Within transition-state theory on r2SCAN+rVV10, the reaction CH4(g) → CH3* + H* (dissociative adsorption; CH3 goes to the Ga rest atom and H to the Ga adatom) at an adatom and the nearest rest atom (bare Ga and bare Ga) on clean GaN(0001)-(2×2) with Ga adatoms (in-plane supercell area 1.05 nm²) (remark: this method missed its lab check on barriers) is found to have a log10 of the gas-surface reaction rate in s⁻¹ per free site at a reactant gas pressure of 1 Torr and 700 °C of -1.1, a log10 of the gas-surface reaction rate in s⁻¹ per free site at a reactant gas pressure of 1 Torr and 900 °C of -0.3 and a log10 of the gas-surface reaction rate in s⁻¹ per free site at a reactant gas pressure of 1 Torr and 1100 °C of 0.3.
The etch step (*O)3SiF + ClF3(g) → (*O)2SiF2 + *OClF2 (ClF3 breaking the Si-O back bond) on α-cristobalite SiO2(101) with 4.9 F per nm² (1.63 nm² cell) was studied in transition-state theory on HSE06-D3(BJ)//r2SCAN+rVV10 (remark: r2SCAN+rVV10 missed its lab check on barriers; a lower path may exist), where its log₁₀[r(1 Torr, 25 °C)/s⁻¹] for reaction from the gas phase (r per free site) equals -12.8, its log₁₀[r(1 Torr, 250 °C)/s⁻¹] for reaction from the gas phase (r per free site) equals -7.0, its log₁₀[r(1 Torr, 600 °C)/s⁻¹] for reaction from the gas phase (r per free site) equals -3.8, its log10 of the rate constant in s⁻¹ for reaction from the adsorbed state at 25 °C equals -5.0 and its log10 of the rate constant in s⁻¹ for reaction from the adsorbed state at 250 °C equals 2.0.
Within transition-state theory on r2SCAN+rVV10, the etch step (*Si)2(*SiF)Si• + SF6(g) → (*Si)2(*SiF)SiF + SF5(g) (the dangling bond taking F from SF6) on Si(100)-(2×1) surface with every surface dimer terminated by one F per atom (1.18 nm² slab cell) (remark: this method missed its lab check on barriers; semilocal DFT tends to lower or remove radicals' barriers) is found to have a log10 of the rate of passing over the activation barrier in s⁻¹ per available site, gas reactant at 1 Torr, 25 °C of -0.8, a log10 of the rate of passing over the activation barrier in s⁻¹ per available site, gas reactant at 1 Torr, 250 °C of 1.1, a log10 of the rate of passing over the activation barrier in s⁻¹ per available site, gas reactant at 1 Torr, 600 °C of 2.3, a log10 of the rate constant (s⁻¹) from the adsorbed state at 25 °C of 5.1, a log10 of the rate constant (s⁻¹) from the adsorbed state at 250 °C of 8.8 and a log10 of the rate constant (s⁻¹) from the adsorbed state at 600 °C of 10.7.
Within transition-state theory on RPBE//r2SCAN+rVV10, the reaction SiCl2(g) + H* → SiHCl2* (insertion in a surface bond) at a surface Ge atom next to Ge on H-covered Si(001)-2×1 (2.36 nm² cell) (remark: not checked against measurements) is found to have a log10 of the gas-surface reaction rate in s⁻¹ per free site at a reactant gas pressure of 1 Torr and 400 °C of -4.6, a log10 of the gas-surface reaction rate in s⁻¹ per free site at a reactant gas pressure of 1 Torr and 600 °C of -3.1, a log10 of the gas-surface reaction rate in s⁻¹ per free site at a reactant gas pressure of 1 Torr and 800 °C of -2.2 and a log10 of the gas-surface reaction rate in s⁻¹ per free site at a reactant gas pressure of 1 Torr and 1000 °C of -1.5.
Within transition-state theory on HSE06-D3(BJ)//r2SCAN+rVV10, the reaction S-H* + MoO2Cl2 → S-MoO2Cl* + HCl (first ligand exchange) on Ge(100) (2×1) dimer surface, one SH and one H per dimer, SH on the same-side atom of successive dimers (in-plane supercell area 1.28 nm²) (remark: r2SCAN+rVV10 missed its lab check on barriers) is found to have a log10 of the gas-surface reaction rate in s⁻¹ per free site at a reactant gas pressure of 1 Torr and 100 °C of 1.2, a log10 of the gas-surface reaction rate in s⁻¹ per free site at a reactant gas pressure of 1 Torr and 200 °C of 0.9, a log10 of the gas-surface reaction rate in s⁻¹ per free site at a reactant gas pressure of 1 Torr and 300 °C of 0.7, a log10 of the gas-surface reaction rate in s⁻¹ per free site at a reactant gas pressure of 1 Torr and 400 °C of 0.6, a log10 of the rate constant in s⁻¹ from the adsorbed state at 100 °C of 3.7 and a log10 of the rate constant in s⁻¹ from the adsorbed state at 200 °C of 5.5.
Within transition-state theory on rev-vdW-DF2//r2SCAN+rVV10, the ligand transfer F* + BCl3 → Cl* + BFCl2, which hands Cl to a top Al atom (originally bonded to 4 F and 2 O) on amorphous AlOF (1.39 nm² slab cell) (remark: r2SCAN+rVV10 missed its lab check on barriers; a lower path may exist; much of the barrier may be the way back from a partly reacted state; one site of one small amorphous model; the barrier may be largely the molecule's release from another site; the starting site has a lower form) is found to have a log10 of the rate of passing over the activation barrier in s⁻¹ per available site, gas reactant at 1 Torr, 150 °C of 0.6, a log10 of the rate of passing over the activation barrier in s⁻¹ per available site, gas reactant at 1 Torr, 250 °C of 0.8, a log10 of the rate of passing over the activation barrier in s⁻¹ per available site, gas reactant at 1 Torr, 350 °C of 1.0, a log10 of the rate constant (s⁻¹) from the adsorbed state at 150 °C of 9.6, a log10 of the rate constant (s⁻¹) from the adsorbed state at 250 °C of 10.4 and a log10 of the rate constant (s⁻¹) from the adsorbed state at 350 °C of 10.9.
The reaction AsH3(g) → AsH2* + H* (dissociative adsorption; AsH2 goes to the Ga atom and H to the As atom) at a threefold atom at the trench's edge and the dimer atom that it bears (bare Ga and bare As) on clean GaAs(001) with the β2(2×4) reconstruction (in-plane supercell area 2.55 nm²) was studied in transition-state theory on rev-vdW-DF2//r2SCAN+rVV10 (remark: r2SCAN+rVV10 missed its lab check on barriers), where its log10 of the gas-surface reaction rate in s⁻¹ per free site at a reactant gas pressure of 1 Torr and 400 °C equals -1.4, its log10 of the gas-surface reaction rate in s⁻¹ per free site at a reactant gas pressure of 1 Torr and 550 °C equals -0.6, its log10 of the gas-surface reaction rate in s⁻¹ per free site at a reactant gas pressure of 1 Torr and 700 °C equals -0.1, its log10 of the rate constant in s⁻¹ from the adsorbed state at 400 °C equals 5.3, its log10 of the rate constant in s⁻¹ from the adsorbed state at 550 °C equals 6.5 and its log10 of the rate constant in s⁻¹ from the adsorbed state at 700 °C equals 7.4.
The etch step F2(g) → F (on 1 O) + F (on 1 Ti) (F2 breaking its F-F bond) on clean TiO2(110) (rutile) (1.15 nm² slab cell) was studied in transition-state theory on r2SCAN+rVV10 (remark: not checked against measurements; a barrierless path may exist; sensitive to the slab's thickness), where its log10 of the rate of passing over the activation barrier in s⁻¹ per available site, gas reactant at 1 Torr, 600 °C equals 4.6.
The reaction H(g) + H* → H2(g) (abstraction by a radical) at a surface N atom on H-covered AlN(000-1) surface (0.75 ML H coverage, 1.00 nm² surface cell) was studied in transition-state theory on HSE06-D3(BJ)//r2SCAN+rVV10 (remark: r2SCAN+rVV10 missed its lab check on barriers), where its log10 of the gas-surface reaction rate in s⁻¹ per free site at a reactant gas pressure of 1 Torr and 1100 °C equals 4.3, its log10 of the gas-surface reaction rate in s⁻¹ per free site at a reactant gas pressure of 1 Torr and 1350 °C equals 4.5 and its log10 of the gas-surface reaction rate in s⁻¹ per free site at a reactant gas pressure of 1 Torr and 1600 °C equals 4.7.
The etch step (*C)3SiH + H(g) → (*C)2SiH2 + *C• (H• breaking the Si-C back bond, from the Si side) on H-terminated 4H-SiC(0001) (one H per surface Si atom) (A_cell = 0.98 nm²) was studied in transition-state theory on HSE06-D3(BJ)//r2SCAN+rVV10 (remark: this method missed its lab check on barriers; a lower path may exist; on the hexagonally stacked one of this polytype's two terraces; semilocal DFT tends to lower or remove radicals' barriers), where its log₁₀[r(1 Torr, 25 °C)/s⁻¹] for reaction from the gas phase (r per free site) equals -7.5, its log₁₀[r(1 Torr, 250 °C)/s⁻¹] for reaction from the gas phase (r per free site) equals -2.2 and its log₁₀[r(1 Torr, 600 °C)/s⁻¹] for reaction from the gas phase (r per free site) equals 0.6.